First-principles data

When Li₃BC₂ (Cm, #8) is calculated with r²SCAN, from the optical spectrum, the conduction-electron plasma energy is 5.29 eV.